GeSbTe in Pnna, sheet, 1 layer
functional: HSE06+D3(BJ)
calculated electronic band gap: 1.90 eV

(11-20) AlBNP surface in P3m1, thickness t = 6.3 Å
functional: DFT-PBEsol
calculated electronic band gap: 1.82 eV